DFT results

- orthorhombic Ga2InYN4 (Pmmm), P = 15 GPa: r2SCAN+rVV10 calculated Eg 0.00 eV
- SiO2 (C2): HSE06@PBE calculated Eg 7.47 eV; vs lab value: SiO2 (amorphous, fused silica): band gap = 9.0 eV (298 K)
- orthorhombic LuBaO2I (Cmcm), fixed BaBiO2I cell: hybrid DFT (HSE06) calculated Eg 4.09 eV
- monoclinic SnTi2Pb3O9 (Pm): DFT (r2SCAN) calculated Eg 2.57 eV
- Na2In2S3 (C2/m), -0.8% biaxial strain in the (010) plane: PBE0@PBE calculated Eg 2.78 eV
- trigonal MoTiN2 (P3m1): DFT (PBEsol) calculated Eg 0.00 eV
- HgZnSTe (P-4m2): PBE+D3(BJ) calculated Eg 0.00 eV
- orthorhombic ordered Hf0.5Zr0.25Ti0.25O2 (C222), +1.5% biaxial (001) strain at constant perpendicular cell length: DFT (r2SCAN) calculated Eg 3.37 eV
- orthorhombic AlSc2N3 (Immm): hybrid DFT (HSE06) calculated Eg 1.55 eV
- cubic ordered Ge0.5Sn0.5O2 (F-43m): PBE0@PBE calculated Eg 4.73 eV
- hexagonal HfSi2C3 (P6_3mc), fixed TiSi2C3 cell: DFT (PBEsol) calculated Eg 0.83 eV
- monoclinic NbHf3C2N2 (Cm), -4.5% [001] uniaxial strain: DFT (PBE) calculated Eg 0.00 eV